{"formula": "TmOCl", "sg": "R-3m, rhombohedral", "case": "temperature: 300", "xc": "r2SCAN+rVV10", "lattice thermal conductivity along the most conductive direction at room temperature (dispersion-corrected r2SCAN) [W m⁻¹ K⁻¹]": 19.9, "mean κ_lat at room temperature with no phonon–isotope scattering (r2SCAN phonon BTE) [W m⁻¹ K⁻¹]": 13.85, "relative weight of four-phonon processes in the scattering of heat-conducting phonons at room temperature (r2SCAN Boltzmann transport) [%]": 4, "phonon mean-free-path at a normalised accumulated thermal conductivity of 0.5 at room temperature (Peierls–Boltzmann equation, r²SCAN) [nm]": 44.5, "lattice thermal conductivity along the a axis at room temperature from the Boltzmann transport equation with r2SCAN [W m⁻¹ K⁻¹]": 19.87, "κ_lat,b (300 K, BTE, r2SCAN) [W m⁻¹ K⁻¹]": 19.87}